{"compound": "gaseous Mg(OH)(OiPr)", "system": "name: hydroxo(isopropoxo)magnesium", "method": "B2GP-PLYP-D3(BJ)//ωB97X-D3(BJ)", "remark": "not checked against measurements", "first vertical ionization energy [eV]": 9.52, "adiabatic ionization energy [eV]": 8.99, "electron affinity E(optimized neutral) − E(optimized anion) [eV]": 0.35, "anion vertical electron detachment energy (VEDE) [eV]": 1.15}
{"compound": "inward diffusion of O at the ferromagnetic Co(0001) surface", "system": "2.1 O atoms/nm², from its most stable site up to 2.15 Å deep to that 2.15 to 4.3 Å deep", "method": "RPBE + harmonic transition-state theory on rescaled rev-vdW-DF2 geometries and vibrations", "log₁₀ k (T = 200 °C, k in s⁻¹)": -4.3, "log₁₀ k (T = 300 °C, k in s⁻¹)": -1.3, "log₁₀ k (T = 400 °C, k in s⁻¹)": 0.8}
{"compound": "methylated amorphous SiO2 (a model of SiOCH), with 2.8 Si-CH3 and 1.4 OH per nm²", "system": "reaction O-[C3H9Si]* + RuCpEt(CO)2 → O-Ru(C5H5)(CO)2* + [C3H9Si]Et (RuCpEt(CO)2 = dicarbonyl(cyclopentadienyl)(ethyl)ruthenium) at a full inhibitor layer of (dimethylamino)trimethylsilane (bound by SiMe3(NMe2) + H* → SiC3H9* + C2H7N; 0.7 per nm²), 1.45 nm² cell, gas at 10 Pa", "method": "transition-state theory on ωB97M-V//r²SCAN+rVV10", "remark": "not checked against measurements; a higher saddle may lie on the way; a spectator ligand has slipped on or left its metal; one patch of a glass that a learned potential made; the slab may have a lower form; with estimated vibrations", "common logarithm of the forward reaction rate coefficient (per second, from the adsorbed state) at 250 °C": -23.2}
{"compound": "reaction SiCl* + H* → HCl* + Si* on Co/Si-terminated CoSi(100) precovered with 16.2 Si per nm²", "system": "1.17 nm² surface supercell", "method": "rev-vdW-DF2", "remark": "not checked against measurements; the surface itself rearranges; the layer rearranges into a lower form than its reference; an adsorbed state may be short-lived; the layer is metastable", "ΔE_rxn (species adsorbed separately) [eV]": 1.47}
{"compound": "AlN (wurtzite), Ca content 4.17% and Ti content 4.17% of cation sites", "system": "zero stress, one Al44Ca2Ti2N48 special quasirandom structure (SQS)", "method": "HSE", "remark": "the same calculation in r2SCAN+rVV10 missed its lab check", "k_t^2 [%]": 8.2}
{"compound": "a-Ga-Zn-O (cation ratio Ga:Zn = 1:1)", "system": "O atom (neighbours Ga at 1.85 Å (which has 4 O), Ga at 1.85 Å (3 O), Zn at 2.04 Å (4 O); 2.52 Å from the defect) at an O vacancy (charge +1; the missing O was bonded to 2 Ga and 2 Zn; nearest metals Ga at 1.7 Å, Zn at 2.0 Å, Ga at 2.5 Å, Zn at 2.7 Å and Zn at 2.9 Å)", "method": "HSE06 on r²SCAN geometries", "remark": "not checked against measurements; a learned potential made the glass; this form is never the stable one in HSE06", "Fermi contact coupling A_iso of ¹⁷O [MHz]": -86.0, "principal value of A(¹⁷O) with the smallest magnitude [MHz]": -74.0, "intermediate-magnitude ¹⁷O A-tensor principal component [MHz]": -74.0, "principal ¹⁷O HFCC (largest in magnitude) [MHz]": -109}
{"compound": "In-Ga-Zn oxide (amorphous, 1:3:6 metal atomic ratio)", "system": "Zn atom (neighbours O at 1.94, 1.97 and 2.04 Å; H at 1.69 Å; nearest metal Zn at 2.92 Å; 1.69 Å from the defect) at interstitial H (charge -1; as H on metal; nearest metals Zn at 1.7 Å, Zn at 1.7 Å, Ga at 2.6 Å, Zn at 2.7 Å and Ga at 3.0 Å)", "method": "r²SCAN", "remark": "such values missed their lab check; a learned potential made the glass; usually not the lowest form at this charge", "nuclear quadrupole coupling constant C_Q of ⁶⁷Zn [MHz]": -18.1, "quadrupole asymmetry parameter η": 0.41}
{"compound": "monoclinic hafnium(IV) oxide", "system": "interstitial Fe (Fe_i), charge +2, spin 2, about Ci symmetry, nucleus: Hf with 7 O at 2.03 to 2.24 Å, 3.79 Å from the atom with the most spin, mean of 2 alike", "method": "HSE", "spin-up minus spin-down electron count in the atom's Voronoi cell [electrons]": 0.004, "d contribution to the site's PAW-sphere spin magnetisation [electrons]": 0.004}